DFT results

| formula | case | functional | remark | shortest bond length from Co to the ligand's phosphoryl O [Å] | longest bond length from Co to the ligand's phosphoryl O [Å] | bond length from Co to the ligand's alcohol O [Å] | shortest bond length from Co to water [Å] | longest bond length from Co to water [Å] |
|---|---|---|---|---|---|---|---|---|
| aqueous [Co(C2H4O7P2)(H2O)3]⁻ | octahedral, quintet, ligand bound by 1 alcohol O and 2 phosphoryl O, protonated at phosphoryl O; ligand, in any protonation state: 1-hydroxyethane-1,1-diphosphonate | B3LYP-D4/C-PCM with no outer waters | a ligand is largely a radical, so the oxidation state is only formal | 2.065 | 2.083 | 2.103 | 2.137 | 2.147 |